{"compound": "Al4N3P", "space_group": "Pm", "system": "neutral Al vacancy (site 4 of 4), under +1.5% of biaxial strain in the (001) plane (on the ordered crystal's own axes), 32-atom cell, from the pure elements", "method": "MS2", "remark": "doubtful: it includes the strain energy of another functional's geometry", "defect formation enthalpy ΔH_f [eV]": 6.5}
{"compound": "GeSi", "space_group": "Pmma, No. 51", "system": "neutral Si vacancy defect, biaxially strained by -1.2% in the (100) plane ({110} in cubic notation), cell of 32 atoms, silicon-rich conditions", "method": "PBEsol", "defect formation enthalpy ΔH_f [eV]": 2.9}
{"compound": "Mo₂SeTe₃", "space_group": "P3m1, No. 156", "system": "neutral Se vacancy defect, 24-atom cell, chemical potentials of the pure elements", "method": "PBE", "remark": "doubtful: it includes the strain energy of another functional's geometry", "defect formation enthalpy ΔH_f [eV]": 3.2}
{"compound": "Co₂NiSi₆", "space_group": "I4/mmm, No. 139", "system": "neutral interstitial Si, 45-atom cell, chemical potentials of the pure elements", "method": "LDA", "remark": "doubtful: it includes the strain energy of another functional's geometry", "defect formation enthalpy ΔH_f [eV]": 1.8}
{"compound": "AlBNP", "space_group": "P6̄m2, No. 187", "system": "neutral B antisite on the P site, 48-atom cell, chemical potentials of the pure elements", "method": "r2SCAN+rVV10", "remark": "doubtful: it includes the strain energy of another functional's geometry", "defect formation enthalpy ΔH_f [eV]": 2.3}
{"compound": "C₅GeSi₄Sn₂", "space_group": "P3m1, No. 156", "system": "neutral C vacancy defect (site 2 of 5), 36-atom cell, chemical potentials of the pure elements", "method": "PET-OMat-S (machine-learned potential)", "defect formation enthalpy ΔH_f [eV]": 3.8}
{"compound": "Hf₃Se₈Zr", "space_group": "P3̄m1, No. 164", "system": "neutral Hf vacancy defect (site 1 of 2), 36-atom cell, chemical potentials of the pure elements", "method": "PBE", "remark": "doubtful: it includes the strain energy of another functional's geometry", "defect formation enthalpy ΔH_f [eV]": 7.0}
{"compound": "Rh₂Y", "space_group": "Fd3̄m, No. 227", "system": "neutral Rh vacancy defect, Rh-rich limit, 24-atom supercell", "method": "PBEsol", "defect formation enthalpy ΔH_f [eV]": 2.5}
{"compound": "WMo3SeTe7", "space_group": "P3m1", "system": "neutral Te vacancy (site 7 of 7), 36-atom cell, from the pure elements", "method": "LDA", "remark": "doubtful: it includes the strain energy of another functional's geometry", "defect formation enthalpy ΔH_f [eV]": 3.0}
{"compound": "Cd₂S₃Zn", "space_group": "Imm2, No. 44", "system": "neutral Zn vacancy defect, 30-atom cell, chemical potentials of the pure elements", "method": "PET-OMat-S (machine-learned potential)", "defect formation enthalpy ΔH_f [eV]": 4.2}
{"compound": "WTi7N8", "space_group": "P-3m1", "system": "neutral O interstitial, 32-atom cell, from the pure elements", "method": "SCAN", "remark": "doubtful: it includes the strain energy of another functional's geometry", "defect formation enthalpy ΔH_f [eV]": 0.9}
{"compound": "CuO", "space_group": "P42/mmc", "system": "neutral O vacancy, 32-atom cell, O-rich", "method": "PBEsol", "defect formation enthalpy ΔH_f [eV]": 2.1}